Simulation summary

compound  symmetry  case  functional  remark  result
alpha-Si₃N₄  -  substitutional arsenic on the silicon site (As_Si), on the 6c site with 4 N neighbours at a mean 1.74 Å, with the pure elements as reservoirs  r2SCAN with HSE06 band edges  not checked against measurements  formation energy with the Fermi level at midgap 5.53 eV; favored charge state for the Fermi level at the gap center 1 e
monoclinic ZrO2  P21/c  interstitial Cl, with the pure elements as reservoirs  r2SCAN with HSE06 band edges  a lower state may be missing; not checked against measurements  formation energy with the Fermi level at midgap 3.49 eV; favored charge state for the Fermi level at the gap center -1 e
B3 AlSb  -  substitutional gallium on the aluminum site (Ga_Al), with the pure elements as reservoirs  r2SCAN+rVV10 with HSE06 band edges  not checked against measurements  formation energy with the Fermi level at midgap 0.08 eV; favored charge state for the Fermi level at the gap center 0.00 e
tungstenite (WS₂)  P6₃/mmc  substitutional tin on the tungsten site (Sn_W), with the pure elements as reservoirs  rev-vdW-DF2 with HSE06 band edges  not checked against measurements  formation energy with the Fermi level at midgap 4.84 eV; favored charge state for the Fermi level at the gap center -1 e
B-Ta₂O₅  C2/c  substitutional cadmium on the tantalum site (Cd_Ta), with the pure elements as reservoirs  HSE06  a hybrid suits this metal reservoir poorly; not checked against measurements  formation energy with the Fermi level at midgap 9.10 eV; favored charge state for the Fermi level at the gap center -3 e; energy of formation for net charge +3 with the electron chemical potential at the VBM 8.03 eV; energy of formation for net charge +2 with the electron chemical potential at the VBM 8.90 eV; energy of formation for net charge +1 with the electron chemical potential at the VBM 9.89 eV; energy of formation for net charge -3 with the electron chemical potential at the VBM 16.24 eV
ordered In₀.₇₅Al₀.₂₅As  P4̄3m  substitutional antimony on the arsenic site (Sb_As), an ordered alloy, with the pure elements as reservoirs  rev-vdW-DF2 with HSE06 band edges  not checked against measurements  formation energy with the Fermi level at midgap 0.66 eV; favored charge state for the Fermi level at the gap center 0.00 e
Te1 Zn1  F4̄3m  aluminum in an interstitial position (Alᵢ), with the pure elements as reservoirs  r2SCAN+rVV10 with HSE06 band edges  a lower state may be missing; the guest may have taken a host atom's site; not checked against measurements  formation energy with the Fermi level at midgap 2.39 eV; favored charge state for the Fermi level at the gap center 1 e
bixbyite Y2O3  -  Mn on Y's site, on the 8a site with 6 O neighbours at a mean 2.28 Å, with the pure elements as reservoirs  r2SCAN with HSE06 band edges  not checked against measurements  formation energy with the Fermi level at midgap 5.38 eV; favored charge state for the Fermi level at the gap center 0.00 e
cubic SrTiO3  Pm-3m  Si on Ti's site, with the pure elements as reservoirs  r2SCAN with HSE06 band edges  not checked against measurements  formation energy with the Fermi level at midgap 2.09 eV; favored charge state for the Fermi level at the gap center 0.00 e
ZnInGaO4  R3m  Se on O's site, on the 3a site with 1 Ga + 3 Zn neighbours at a mean 1.98 Å, with the pure elements as reservoirs  rev-vdW-DF2 with HSE06 band edges  a lower state may be missing; not checked against measurements  formation energy with the Fermi level at midgap 3.81 eV; favored charge state for the Fermi level at the gap center 0.00 e
rhombohedral BaTiO₃  -  substitutional arsenic on the oxygen site (As_O), in the growth that favours it most, with chemical potentials relative to the elements of -0.18 eV for As and -4.18 eV for O  r2SCAN with HSE06 band edges  not checked against measurements  formation energy with the Fermi level at midgap 2.77 eV
ordered GeSe₀.₇₅S₀.₂₅  P1̄  copper in an interstitial position (Cuᵢ), an ordered alloy, with the pure elements as reservoirs  HSE06  a lower state may be missing; not checked against measurements  formation energy with the Fermi level at midgap 0.61 eV; favored charge state for the Fermi level at the gap center 1 e; energy of formation for net charge +1 with the electron chemical potential at the VBM -0.12 eV